Computed values

Compound, Theory, Remark, Thermochemical threshold energy at 0 K [eV]
gas-phase dissociative electron attachment e⁻ + ScMe2(OH) → ScMe2 + OH⁻, ωB97M-V//ωB97X-D3(BJ), not checked against measurements, 3.81
gas-phase dissociative electron attachment e⁻ + MoCp(allyl)(CO) → MoCp(allyl)⁻ + CO, ωB97M-V//ωB97X-D3(BJ), not checked against measurements; a ground state's spin is unsure, 1.03